Simulation summary

crystal, space group, method, remark, result
Ba7Ti20IrO36, P1, r²SCAN+U, -, E_form -2.93 eV per atom
L12 TiCo3 (111), Pm-3m, r2SCAN meta-GGA, "on (111), O next to Ti, H to Co", "adsorption energy ΔE_ads of H2O dissociated into neighboring fragments, calculated with r2SCAN -2.14 eV"